Simulation summary

1. Si dangling bond with two Si and one O back bonds near the Si(001)/Al2O3 interface, 0.6 Å into the Si from interface 1, the upper (001) face of Si against Al2O3, total charge 0, reaction: Si-H + NH3 → Si-NH2 + H2: r²SCAN + harmonic transition-state theory (remark: one path at one site in one model; the bonds that change differ from those named; only H's modes are counted, with one too many at the saddle; no tunnelling; not checked against measurements) kf,H/kf,D at 125 °C 1.7, kf,H/kf,D at 400 °C 1.3
2. V_N near the Al0.25Ga0.75N/GaN(0001) interface, with the Al0.25Ga0.75N pseudomorphic, 6.2 Å into the GaN from interface 2, the N face, (000-1), of GaN against Al0.25Ga0.75N, total charge +2, reaction: H in the N vacancy → the vacancy + H on a nearby anion: r²SCAN + harmonic transition-state theory (remark: one path at one site in one model; only H's modes are counted; no tunnelling; not checked against measurements) kf,H/kf,D at 125 °C 1.1, kf,H/kf,D at 400 °C 1.3